| crystal | symmetry | system | functional | electron-phonon coupling parameter | 300 K electron mean free path [nm] |
|---|---|---|---|---|---|
| ordered MoSi0.5Ge0.5 | No. 38 | - | DFT-r2SCAN | 0.310 | 6.532 |
| NbRu4Al3 | No. 47 | - | DFT-r2SCAN | 0.275 | 10.07 |
| TiSi2 | No. 63 | lattice parameters set to ZrSi2 values | DFT-r2SCAN | 0.261 | 7.964 |
| MoIr3 | No. 221 | - | DFT-PBEsol | 0.467 | 5.591 |